Simulation summary

## In$_2$Ga$_2$BAs$_5$ in R3m, No. 160, (11-20) surface, 8.0 Å film
r²SCAN results
⟨d$_{NN}$⟩: 2.359 angstrom
z$_{max}$ − z$_{min}$ of the slab's atomic positions: 7.074 angstrom
shortest interatomic distance: 2.031 angstrom

## BaZrWN4 in P21/m, (110) surface, 8.0 Å film
HSE results
⟨d$_{NN}$⟩: 1.996 angstrom
z$_{max}$ − z$_{min}$ of the slab's atomic positions: 7.618 angstrom
shortest interatomic distance: 1.805 angstrom

## AsP$_3$ in Cm, No. 8, sheet, 3 layers
r2SCAN+D3(BJ) results
⟨d$_{NN}$⟩: 2.274 angstrom
geometric thickness (center to center of the outermost atoms): 10.61 angstrom
average spacing between adjacent layers: 4.638 angstrom

## AgNO$_3$ in P2$_1$2$_1$2, No. 18, (001) surface, 15.3 Å film
HSE results
⟨d$_{NN}$⟩: 1.479 angstrom
z$_{max}$ − z$_{min}$ of the slab's atomic positions: 14.36 angstrom
shortest interatomic distance: 1.235 angstrom

## Co3NiCu2 in P-6m2, (11-20) surface, 3.7 Å film
r²SCAN results
⟨d$_{NN}$⟩: 2.344 angstrom
z$_{max}$ − z$_{min}$ of the slab's atomic positions: 2.415 angstrom
shortest interatomic distance: 2.238 angstrom

## In$_3$GaPSb$_3$ in Cm, No. 8, (010) surface, 11.1 Å film
r²SCAN results
⟨d$_{NN}$⟩: 2.599 angstrom
z$_{max}$ − z$_{min}$ of the slab's atomic positions: 9.640 angstrom
shortest interatomic distance: 2.313 angstrom

## TiAl$_5$ in Cmmm, No. 65, (010) surface, 12.5 Å film
r²SCAN results
⟨d$_{NN}$⟩: 2.760 angstrom
z$_{max}$ − z$_{min}$ of the slab's atomic positions: 10.27 angstrom
shortest interatomic distance: 2.760 angstrom

## LaNiGa in P63/mmc, (11-20) surface, 4.3 Å film
r²SCAN results
⟨d$_{NN}$⟩: 2.522 angstrom
z$_{max}$ − z$_{min}$ of the slab's atomic positions: 2.708 angstrom
shortest interatomic distance: 2.364 angstrom

## Sc$_5$Co$_4$Ga in P4/mmm, No. 123, (110) surface, 8.8 Å film
GGA-PBEsol results
⟨d$_{NN}$⟩: 2.576 angstrom
z$_{max}$ − z$_{min}$ of the slab's atomic positions: 6.909 angstrom
shortest interatomic distance: 2.446 angstrom

## Ta$_3$WC$_3$ in R3m, No. 160, (11-20) surface, 6.1 Å film
r²SCAN results
⟨d$_{NN}$⟩: 2.078 angstrom
z$_{max}$ − z$_{min}$ of the slab's atomic positions: 4.656 angstrom
shortest interatomic distance: 2.020 angstrom

## Ti7Nb3, (100) film, about 13 Å thick (on the ordered crystal's own axes), with Ta for the outermost Ti
GGA-PBEsol results
⟨d$_{NN}$⟩: 2.657 angstrom
geometric thickness (center to center of the outermost atoms): 11.52 angstrom
separation between a replacement atom and the closest atom in the rest of the thin film: 2.517 angstrom

## TaW4Mo in P21/m, (001) surface, 15.5 Å film
r²SCAN results
⟨d$_{NN}$⟩: 2.676 angstrom
z$_{max}$ − z$_{min}$ of the slab's atomic positions: 14.06 angstrom
shortest interatomic distance: 2.537 angstrom